DFT results

Y9Zr10N20 in R-3m, rhombohedral by DFT-r2SCAN → crystal density 6.43 g/cm^3, formation energy with respect to competing phases 40 meV per atom, atomisation energy per atom 6.78 eV/atom, density of states at the Fermi level 0.19 per eV per atom
Ga3BAs4 in I-42m, tetragonal by DFT-HSE06 → theoretical direct gap E_g^dir 1.64 eV, theoretical fundamental gap including spin–orbit effects 1.48 eV
Zr2NiAlSi3Te2 in C2221, orthorhombic by DFT-r2SCAN → magnetic moment per atom 0.00 μB per atom
CsYSc2Te4 in R-3m, rhombohedral by DFT-r2SCAN → formation energy -1.46 eV/atom
ScZr3Si4Te4 in P4mm, tetragonal by r²SCAN+rVV10 → area-weighted mean surface energy from the Wulff construction 0.53 J/m^2, percentage area of the main crystallographic form in the equilibrium habit 69 %, Wulff shape flatness 4.55, degree of elongation of the equilibrium particle shape 1, Wadell sphericity of the Wulff polyhedron 0.65, energy of formation for a particle 5 nanometres in size -0.760 eV/atom
LaPtAuSn2(013) in P21/m, monoclinic by DFT-r2SCAN → electron work function 4.09 eV
Ti5Nb4Pt6B18 in P-6m2, hexagonal by DFT-r2SCAN → shear modulus 144 GPa, Young's modulus 364 GPa
Nd4SmTbTa2N8(20-1) in C2, monoclinic by DFT-r2SCAN → r2SCAN-calculated energy of nondissociative adsorption of NH3 -0.72 eV